We ran r2SCAN+rVV10 on GdYH$_{2}$Br$_{4}$ [P$\bar{6}$m2] and found that its mean net atomic charge of Gd from Bader analysis is 1.90 e, its mean net atomic charge of Y from Bader analysis is 2.01 e, its mean net atomic charge of H from Bader analysis is -0.63 e and its mean net atomic charge of Br from Bader analysis is -0.67 e. We ran DFT (r2SCAN) on WMnIr$_{6}$ [P4/mmm] and found that its average Bader volume per W atom is 11.7 Å^3, its average Bader volume per Mn atom is 9.2 Å^3 and its average Bader volume per Ir atom is 15.5 Å^3. When Ba$_{4}$SrMn$_{2}$O$_{9}$ [P321] is calculated with hybrid DFT (HSE06), the largest magnitude of the magnetisation integrated over one Mn-centred atomic sphere is 2.65 Bohr magnetons. We ran r2SCAN+rVV10 on Ba$_{2}$H$_{2}$Se [P$\bar{3}$m1] and found that its electron effective mass in the ab plane is 0.74 m_e and its electron effective mass along c is 0.62 m_e. When RbCrTe2 [R3m] is calculated with r2SCAN+rVV10, the T$_{Curie}$ is 149 K, the MFA critical temperature T$_{c}$ is 403 K, the T$_{CW}$ is 403 K and the magnon bandwidth is 106 meV. We ran r2SCAN+rVV10 on BaGdCuSe$_{2}$S [Cmcm] and found that its valence-band separation E$_{v1}$ − E$_{v2}$ within the VBM spin channel is 0.05 eV. When MgPd4Zn2Ge [P4/mmm] is calculated with DFT (r2SCAN), the absorption cross section per particle volume (C$_{abs}$/V) for a small sphere immersed in water, 400 to 700 nm is 31 μm²/μm³ and the absorption cross section per particle volume (C$_{abs}$/V) for a small sphere immersed in water, 700 to 1350 nm is 3.4 μm²/μm³. We ran DFT (r2SCAN) on Ba2Ir2Ga [C2/c] and found that its shortest Ir–Ga bond length is 2.62 Å, its shortest Ir–Ir distance is 2.62 Å and its shortest Ba–Ir bond length is 3.15 Å. When GaTiV$_{2}$O$_{6}$ [R3] is calculated with r2SCAN+U, the Ga-site V$_{zz}$ is 4.19 ×10²¹ V/m², the Ga-site field-gradient asymmetry parameter is 0.00, the Ga quadrupolar coupling constant C$_{Q}$ (absolute value) is 17.3 MHz, the max. NQR freq. (Ga) is 8.65 MHz, the Ti-site V$_{zz}$ is 0.63 ×10²¹ V/m² and the Ti-site field-gradient asymmetry parameter is 0.00. We ran r2SCAN shifted to the HSE06 gap on BaMg$_{2}$CrH$_{8}$ [P$\bar{3}$m1] and found that its refractive index n (λ → ∞) is 2.38, its high-frequency dielectric constant is 5.68, its RI at 589 nm is 1.39, its birefringence Δn at long wavelengths is 0.517, its birefringence at 589 nm is 1.410 and its direct absorption onset at α = 1 μm⁻¹ is 1.48 eV. When BaAg$_{2}$SiS$_{4}$ [I222] is calculated with DFT (r2SCAN), the VB1–VB2 splitting is 1.38 eV. When the rubidium praseodymium samarium selenide Rb3Pr2SmSe6 [C2/m] is calculated with r2SCAN+rVV10 shifted to the HSE06 gap (remark: 4f levels left out), the direct absorption onset at α = 1 μm⁻¹ is 3.21 eV, the calculated E$_{onset}$ − E$_{g}$ is 0.56 eV, the direct absorption onset at α = 10 μm⁻¹ is 3.32 eV, the direct optical absorption coefficient α at λ = 589 nm is 0.00 per μm and the theoretical maximum power conversion efficiency of a 0.5 μm thick solar cell from direct absorption is 2.3 %. We ran r2SCAN+rVV10 shifted to the HSE06 gap on C3H5N5O2 [C2/c] and found that its n$_{b}$(589 nm) is 1.61, its n(589 nm) at 28° from the a axis is 1.68 and its refractive index (589 nm, 31° from c) is 1.83. When Ba$_{2}$Pt$_{4}$BiSb$_{3}$ [P$\bar{4}$m2] is calculated with r2SCAN+rVV10, the DOS at the Fermi level (SOC included) is 0.49 per eV per atom. When Pd$_{2}$CuZn$_{6}$ [P6/mmm] is calculated with DFT (r2SCAN), the width of the hyperbolic frequency range is 0.00 eV and the mean interband ε″ (800–2500 nm) is 24. We ran DFT (r2SCAN) on Sc$_{2}$In [P6$_{3}$/mmc] and found that its fractional change in magnetic moment per fractional change in volume is 0.23 and its B is 70.5 GPa. When Zr$_{3}$BN [Cmcm] is calculated with DFT (r2SCAN), the N(E$_{F}$) is 0.54 per eV per atom. When FrAl5S8 [C2/m] is calculated with DFT (r2SCAN), the r2SCAN band gap without spin-orbit coupling is 2.45 eV. When NaIn$_{2}$TiBr$_{6}$ [P$\bar{1}$] is calculated with r2SCAN+U+rVV10, the valence-band separation E$_{v1}$ − E$_{v2}$ within the VBM spin channel is 0.30 eV. We ran DFT (r2SCAN) on Sm$_{3}$GaC [Pm$\bar{3}$m] and found that its ε′(633 nm) is 7.7 and its imaginary part of the dielectric constant at a wavelength of 633 nm is 21. We ran DFT (r2SCAN) on FeCo2 [P4/mmm] and found that its magnetic moment on the iron atom is 3.02 Bohr magnetons. When Na$_{5}$V$_{3}$F$_{12}$ [P$\bar{6}$2m] is calculated with r2SCAN+U, the vanadium 3d occupation number per atom is 3.2, the barycentre of the filled part of the V 3d band referenced to the Fermi energy is -1.86 eV, the fluorine 2p occupation number per atom is 5.7 and the barycentre of the filled part of the F 2p band referenced to the Fermi energy is -6.21 eV. We ran r2SCAN+U on Cs$_{2}$Zn$_{3}$PuF$_{12}$ [C2/m] and found that its depth of the opposite-spin VBM below the overall VBM is 0.00 eV and its energy of the other spin channel's band edge above the conduction band minimum is 0.98 eV. We ran DFT (r2SCAN) on Pd$_{2}$CuIn$_{3}$ [P4/mmm] and found that its imaginary part of the interband dielectric function at 0.5 eV is 83, its imaginary part of the interband dielectric function at 0.75 eV is 55, its imaginary part of the interband dielectric function at 1 eV is 28, its imaginary part of the interband dielectric function at 1.25 eV is 19, its imaginary part of the interband dielectric function at 1.5 eV is 15 and its imaginary part of the interband dielectric function at 2 eV is 15.